{"compound": "YbSi2", "space_group": "I41/amd", "method": "r2SCAN+rVV10", "formation energy per atom [eV/atom]": -0.59}